* triclinic ordered Mg0.25Cd0.75Te0.125S0.125Se0.75 in P1: HSE12 calculated band gap 2.22 eV
* monoclinic RhBr3 (rhodium bromide) in C2/m, two-dimensional structure, number of layers: 3: HSE06+D3 calculated Eg^dir 2.749 eV
* Ti2S3 in R-3, Sn substituting for Ti (site 2 of 3), 1 in 12: r2SCAN density of states within about 0.4 eV of the Fermi energy 0.580 states/eV per atom
* Rb2K2OBr2 in I4/mmm, (001) surface, 8.6 Å film: PBEsol electron affinity χ 1.34 eV
* orthorhombic BaLaNO in Pca21, neutral lanthanum vacancy, 32-atom supercell: r²SCAN0 calculated maximum bandgap in the neighbourhood of the Fermi energy 2.314 eV, calculated highest occupied to lowest unoccupied eigenvalue gap 2.314 eV, total spin moment ms of the cell 3 μB, largest single-site spin moment (m_max) 0.575 μB
* rhombohedral TaW2Mo2 in R-3m, (0001) facet, film thickness 4.6 Å: vdW-DF-cx (remark: doubtful: it includes the strain energy of another functional's geometry) surface formation energy 3.53 J/m²
* Ca2Ni3GaGe4 in P-4m2, neutral Ni vacancy (4-fold site), 30-atom cell, from the pure elements: LDA (remark: doubtful: it includes the strain energy of another functional's geometry) formation energy 0.52 eV
* tetragonal La2PdZn4Ga3 in P-4m2, neutral lanthanum vacancy, 30-atom simulation cell, with respect to the elemental phases: MACE-MPA-0 (machine-learned potential) formation energy 3.58 eV
* LaYP2 in P4/mmm, neutral P vacancy (next to 4 La and 2 Y), 32-atom cell, from the pure elements: LDA (remark: doubtful: it includes the strain energy of another functional's geometry) formation energy 3.09 eV
* L12 PdCu3, iridium-for-palladium substitution, on 1 of 8 sublattice sites: r²SCAN+SOC ΔE_sub 0.89 eV
* monoclinic Pb3S2Se in C2/c, (010) facet, film thickness 12.7 Å: optB86b-vdW ionization potential (IP) 4.77 eV
* monoclinic Ba2ScP2 in C2/c: r2SCAN a 9.677 Å, cell length b 13.06 Å, c-axis length 6.577 Å
* orthorhombic Sr2PdO4 in Pbam: HSE06 a 6.078 Å, cell length b 9.862 Å, c-axis length 3.281 Å, theoretical density 5.837 g cm⁻³, mean nearest-neighbour distance 2.144 Å, minimum nearest-neighbour distance 1.999 Å
* tetragonal CaMgW2O8 in I-4: r2SCAN (remark: doubtful) electron band mass 2.47 mₑ
* BaCuSi in P213, neutral Si-on-Cu antisite, 24-atom cell: r2SCAN density of states within about 0.4 eV of the Fermi energy 0.512 states/eV per atom
* orthorhombic Ca2PN3 in Cmce, (001) facet, film thickness 11.2 Å: r²SCAN+D3(BJ) electron affinity χ 1.29 eV